Calculated properties

SrInP in P3m1; DFT-PBEsol; electron band mass: 0.28 mₑ
MgHf4InC2 in P-6m2; DFT (LDA) (remark: doubtful: it includes the strain energy of another functional's geometry); E_form: -0.63 eV/atom
CClN in Pmmn, at 6 gigapascals; r²SCAN+D3(BJ); calculated bandgap: 5.11 eV
wurtzite BAs in P63mc, +1% biaxial strain in the (10-10) plane, other dimensions held; BEEF-vdW; elastic strain energy: 2.955 meV atom⁻¹; avg. in-plane stress (+ = tension): 3.358 GPa
K2FeGeTe4 in I-42m; r²SCAN+rVV10; net magnetization: 0.50 μ_B/atom
AlIn2Se2P2 in C2/m; SCAN; D(E) averaged from about 0.2 eV below to about 0.2 eV above EF: 0.384 states/eV per atom
Ti4HfC4 in I4/m; DFT-r2SCAN; theoretical density: 6.535 g cm⁻³; average nearest-neighbour interatomic distance: 2.101 angstrom; lattice parameter a: 7.026 angstrom; cell parameter along the c axis: 4.303 angstrom; average of the 4 shortest interatomic distances from the Hf site: 2.244 angstrom
Al4AsSb3 in I-42m; DFT-PBEsol; compression modulus: 58 GPa
Sc2NbB6 in P6/mmm; DFT-PBEsol; E_form: -0.96 eV/atom
HfAuZn4 in P6/mmm; SevenNet-0 (machine-learned potential); volume: 16.3 Å3/atom
BaMg2P2O8 in P-3; DFT-PBEsol; volume: 15.2 Å3/atom
Al3BP3Sb in P3m1, at 4 gigapascals; DFT-PBEsol; volume: 19.0 Å3/atom